| Crystal | Symmetry | Theory | Remark | net magnetic moment (non-collinear calculation) [μB per formula unit] |
|---|---|---|---|---|
| Fe2DyB2 | Fddd | r²SCAN, by a search for non-collinear orders | 4f moments left out | 0.00 |
| pyrochlore Ru2Ca2O7 | - | r²SCAN, by a search for non-collinear orders | - | 0.00 |
| TiCrIr2B2 | P-62m | r²SCAN, by a search for non-collinear orders | - | 0.00 |
| NiFeAs | Pm | r²SCAN, by a search for non-collinear orders | - | 0.00 |
| hexagonal gadolinium indate | - | r²SCAN, by a search for non-collinear orders | - | 2.33 |